1. orthorhombic zirconia (ZrO<sub>2</sub>) [Pbca]: r²SCAN formation energy -3.68 eV per atom [lab value: ZrO2 (phase not stated): formation enthalpy = -1086 kJ/mol (298 K)]
2. triclinic BiNbReO<sub>6</sub> [P-1]: HSE06 formation energy -1.87 eV per atom